Computed values

At the PBEsol+DMFT level, AuBi₈Rh₂Zn (I4/mmm) shows a largest long-lived d-shell local moment in the paramagnetic state of 0.058 μB, a largest instantaneous d-electron local moment of 1.131 μB and a quasiparticle mass enhancement of 1.034.